| Formula | Space group | Case | Functional | Bader charge of Mn (at the transition state) [e] | Magnetic moment of Mn (at the transition state) [μB] | Relaxation volume (at the transition state) [Å³] | Shortest Mn-N distance (at the transition state) [Å] | Shortest Mn-Nb distance (at the transition state) [Å] |
|---|---|---|---|---|---|---|---|---|
| Nb4N3 | I4/mmm | Mn migration by the interstitial mechanism | DFT (r2SCAN) | -0.09 | 0 | 19.3 | 1.86 | 2.07 |